First-principles data

Calculations on the gas-phase reaction Sn(OEt)4 → Sn(OEt)3 + OEt with a collision-limit estimate on r2SCAN-D4//PBE0-D3(BJ) (remark: not checked against measurements) yield a log10 of an upper bound on the high-pressure rate constant in s⁻¹ (200 °C) of -9.7, a log10 of an upper bound on the high-pressure rate constant in s⁻¹ (300 °C) of -4.2 and a log10 of an upper bound on the high-pressure rate constant in s⁻¹ (400 °C) of -0.3.
Calculations on the gas-phase reaction ZnI → Zn + I with a collision-limit estimate on r2SCAN-D4//PBE0-D3(BJ) (remark: not checked against measurements) yield a log10 of an upper bound on the high-pressure rate constant in s⁻¹ (200 °C) of 0.1, a log10 of an upper bound on the high-pressure rate constant in s⁻¹ (300 °C) of 2.5 and a log10 of an upper bound on the high-pressure rate constant in s⁻¹ (400 °C) of 4.2.